Calculated properties

r2SCAN+rVV10 run on monoclinic (P21/c) ZrO2 with Si on 6.25% of the cation sites, clamped to the polar phase's (001) plane at +3% biaxial strain, in its own lowest orientation, one quasi-random Zr30Si2O64 cell finished: Q_Bader(Si), mean = 3.29 e, Q_Bader(Zr), mean = 2.68 e, Q_Bader(O), mean = -1.36 e
r2SCAN+rVV10 run on Si-substituted HfO2 with the tetragonal P42/nmc structure and an Si cation fraction of 6.25%, clamped to the polar phase's (001) plane at +3% biaxial strain, in its own lowest orientation, one quasi-random Hf30Si2O64 cell (remark: the tetragonal cell is distorted, and is tetragonal only on average) finished: Q_Bader(Si), mean = 3.31 e, Q_Bader(Hf), mean = 2.73 e, Q_Bader(O), mean = -1.38 e